Simulation summary

bismuth telluride chloride (BiTeCl) (space group #186), orbitals: Bi Cl Te; r2SCAN+D4; Te p contribution to the monolayer valence band maximum 58 %; proportion of bismuth s states at the bottom of the conduction band of a free-standing single layer 1 %; monolayer CBM Bi(p) fraction 70 %; proportion of chlorine s states at the bottom of the conduction band of a free-standing single layer 3 %; monolayer CBM Cl(p) fraction 1 %; proportion of tellurium s states at the bottom of the conduction band of a free-standing single layer 10 %